Calculated properties

zircon-type hafnium(IV) silicate, interstitial Au (Au_i) diffusion, charge state +1 by RPA+ on r²SCAN's orbitals (remark: this method missed its lab check) → migration barrier (along [0 0 1]) 0.09 eV
orthorhombic yttrium(III) fluoride, interstitial Pt (Pt_i) diffusion, charge state +2 by HSE06 → migration barrier (along [0 1 0]) 1.62 eV
zinc-blende cadmium(II) telluride, interstitial Cr (Cr_i) diffusion, charge state +1, unpaired electrons: 5 by r2SCAN (remark: The lowest form's or the saddle's largest moves, in the smaller cell and then in HSE06, add up to over 0.8 Å, so HSE06's value is less sure) → migration barrier (in all three dimensions) 0.25 eV
In2O3, H migration by the interstitial mechanism, bixbyite, charge +1 by RPA+ on HSE06's orbitals (remark: this method missed its lab check) → migration barrier (in all three dimensions) 0.88 eV
ordered zinc-blende In0.5Ga0.5As, interstitial C (C_i) diffusion, charge state +2 by HSE06 → migration barrier (within the (0 0 1) plane) 1.05 eV
polar orthorhombic hafnium(IV) oxide, interstitial Al (Al_i) diffusion, charge state +3 by r2SCAN (remark: 1 of the search's elastic bands or relaxations gave no result, which could hide a lower path; this method missed its lab check) → migration barrier (along [0 0 1]) 2.13 eV
monoclinic zirconium(IV) oxide, vacancy-assisted diffusion of substitutional Sc on Zr sites, charge state -5 by r2SCAN (remark: The guest and the vacancy have formal charges of one sign, so they may repel, and be kept together only by the definition; this method missed its lab check) → migration barrier (along [0 0 1]) 2.34 eV
3C-carborundum, interstitial He (He_i) diffusion, charge state 0 by r2SCAN (remark: this method missed its lab check) → migration barrier (in all three dimensions) 1.57 eV
ordered zinc-blende Si0.5Ge0.5, interstitial Ru (Ru_i) diffusion, charge state 0, unpaired electrons: 2 by RPA+ on r²SCAN's orbitals (remark: The search reached its limit of time before it had tried every likely hop, so a lower path is likelier than usual; r2SCAN's gap at that k-point is only 0.50 eV in one structure, and the RPA is unsure at small gaps) → migration barrier (in all three dimensions) 1.02 eV
hexagonal boron nitride, interstitial Cu (Cu_i) diffusion, charge state 0, unpaired electrons: 1 by HSE06 (remark: this method missed its lab check) → migration barrier (within the (0 0 1) plane) 0.20 eV
monoclinic Al2 Ba2 P4 Sr1 (space group #12), vacancy-mediated Ba self-diffusion, ion charge: 2, path: the easiest by HSE06 on a learned potential's paths → migration barrier 0.74 eV
β-gallium sesquioxide, vacancy-assisted diffusion of substitutional Ge on Ga sites, charge state -2 by HSE06 → migration barrier (along [0 1 0]) 3.00 eV, top of the highest hop in which the guest moves 3.00 eV
zinc-blende indium monophosphide, vacancy-assisted diffusion of substitutional Y on In sites, charge state -3 by r2SCAN → migration barrier (in all three dimensions) 1.75 eV, top of the highest hop in which the guest moves 0.34 eV
BAs (space group F-43m), Cr migration by the interstitial mechanism, zinc-blende, charge 0 by HSE06 (remark: At the highest saddle the closed shell isn't the lowest electronic state; If the spin changes on the way, to 4 unpaired electrons, the barrier in r2SCAN could be as low as 1.86 eV; If the spin changes on the way, to 4 unpaired electrons, the barrier in HSE06 could be as low as 1.51 eV; If the spin changes on the way, to 2 unpaired electrons, the barrier in r2SCAN in the smaller cell could be as low as 2.58 eV) → migration barrier (in all three dimensions) 3.49 eV
zinc-blende gallium monoarsenide, vacancy-assisted diffusion of substitutional Te on As sites, charge state -2 by RPA+ on r²SCAN's orbitals (remark: this method missed its lab check) → migration barrier (in all three dimensions) 3.13 eV
rutile titanium(IV) oxide, interstitial Fe (Fe_i) diffusion, charge state +3, unpaired electrons: 3 by RPA+ on HSE06's orbitals (remark: The test that the top is a first-order saddle didn't settle; If the spin changes on the way, to 5 unpaired electrons, the barrier in r2SCAN could be as low as 0.20 eV; In HSE06 the form with 5 unpaired electrons is 0.30 eV lower, and its own barrier is 0.24 eV; this method missed its lab check) → migration barrier (along [0 0 1]) 0.69 eV
bixbyite yttrium sesquioxide, interstitial Pd (Pd_i) diffusion, charge state 0 by r2SCAN → migration barrier (in all three dimensions) 0.41 eV
ordered ferroelectric Hf0.5Zr0.5O2, interstitial In (In_i) diffusion, charge state +1 by HSE06 → migration barrier (along [1 0 0]) 1.36 eV
zinc-blende ZnS, interstitial B (B_i) diffusion, charge state +3 by RPA+ on HSE06's orbitals (remark: this method missed its lab check) → migration barrier (in all three dimensions) 1.11 eV
diamond-cubic carbon, vacancy-assisted diffusion of substitutional B on C sites, charge state -2, unpaired electrons: 1 by RPA+ on HSE06's orbitals (remark: In earlier runs, with the minimum in another orientation, r2SCAN's value in the smaller cell differed from the larger cell's by 0.24 eV; The program warned of lost_moment; this method missed its lab check) → migration barrier (in all three dimensions) 3.57 eV
tetragonal ordered Hf0.25Zr0.75O2 (space group #121), vacancy-mediated O self-diffusion, ion charge: -2, path: the easiest by HSE06 on a learned potential's paths → migration barrier 0.46 eV
CsCl-type caesium bromide, vacancy-mediated Br self-diffusion, charge state +1 by RPA+ on HSE06's orbitals (remark: not checked against measurements) → migration barrier (one hop, over the shortest distance, 4.33 Å) 0.35 eV
diamond-cubic germanium, interstitial As (As_i) diffusion, charge state 0, unpaired electrons: 1 by r2SCAN → migration barrier (in all three dimensions) 0.09 eV
wurtzite aluminium nitride, vacancy-mediated N self-diffusion, charge state +3 by r2SCAN (remark: not checked against measurements) → migration barrier (one hop, over the second shortest distance, 3.11 Å) 3.15 eV
Al2O3, Si migration by the vacancy mechanism, θ-phase, on Al's site, paired with a vacancy of Al, charge -2 by RPA+ on r²SCAN's orbitals (remark: this method missed its lab check) → migration barrier (along [0 1 0]) 3.44 eV
rutile germanium(IV) oxide, vacancy-assisted diffusion of substitutional Ti on Ge sites, charge state -4 by r2SCAN → migration barrier (along [0 0 1]) 3.51 eV, top of the highest hop in which the guest moves 3.51 eV, upper bound on the migration barrier (in all three dimensions) 3.58 eV
ZnO, Sb migration by the interstitial mechanism, wurtzite, charge +3 by r2SCAN (remark: In r2SCAN a form with the displaced host atom further from the guest, or the host further rearranged, lies up to 0.3 eV below the lowest compact form; this method missed its lab check) → migration barrier (within the (0 0 1) plane) 0.95 eV
wurtzite beryllium monoxide, interstitial Ti (Ti_i) diffusion, charge state +2, unpaired electrons: 2 by HSE06 (remark: this method missed its lab check) → migration barrier (within the (0 0 1) plane) 1.12 eV
rock-salt calcium monosulfide, vacancy-mediated S self-diffusion, charge state +2 by HSE06 (remark: not checked against measurements) → migration barrier (one hop, over the shortest distance, 4.03 Å) 1.89 eV
zinc-blende ZnTe, interstitial N (N_i) diffusion, charge state -1 by HSE06 (remark: The final single points moved r2SCAN's barrier by +0.13 eV, so it depends on the k-points, or on which electronic state a run finds; this method missed its lab check) → migration barrier (in all three dimensions) 0.91 eV
MgO (space group Fm-3m), Br migration by the interstitial mechanism, rock-salt, charge +1 by r2SCAN (remark: The lowest form's or the saddle's largest moves, in the smaller cell and then in HSE06, add up to over 0.8 Å, so HSE06's value is less sure) → migration barrier (in all three dimensions) 2.20 eV
rhombohedral diindium trisulfide (space group #167), vacancy-mediated S self-diffusion, ion charge: -2, path: the easiest by HSE06 on a learned potential's paths → migration barrier 1.03 eV